Ni3Si(100) (Pm-3m)/NdTe(100) (Fm-3m)
functional: r2SCAN+rVV10
ideal work of separation: 2.62 J m⁻²
shortest nearest-neighbour distance across the interface: 2.53 Å
work function of Ni3Si minus that of NdTe: 1.90 eV

WN(0001) (P-6m2)/Sb2Te3(0001) (R-3m), lattice match 2
functional: r2SCAN+rVV10
remark: this method failed a lab check: work of separation
ideal work of separation: 1.80 J m⁻²

Al(100) (Fm-3m)/YTaO4(010) (P2/c), lattice match 3
functional: r2SCAN+rVV10
remark: this method failed a lab check: work of separation
ideal work of separation: 0.591 J m⁻²

BeO(10−10) covered by AgMg(110)
functional: r2SCAN+rVV10
remark: this method failed a lab check: a work of adhesion's change between two substrates
ideal work of separation: 0.960 J m⁻²
interfacial work of adhesion (bounded above by 2γ of the metal): 0.963 J m⁻²
wetting angle: 96.7 °